formula & system & functional & remark & C_Q(¹⁷O) [MHz] \\
\hline
amorphous InGaZnO$_{4}$ with a low mass density of 4.75 g cm⁻³ & O atom (bonded to 2 Ga and 1 Zn; 3.04 Å from the defect) at an O vacancy (charge 0; the missing O was bonded to 1 In, 1 Ga and 1 Zn; nearest metals Ga at 1.5 Å, In at 1.9 Å, Zn at 2.2 Å, Ga at 3.3 Å and Ga at 3.4 Å) & HSE06 on r²SCAN geometries & such values missed their lab check; a learned potential made the glass & 5.62 \\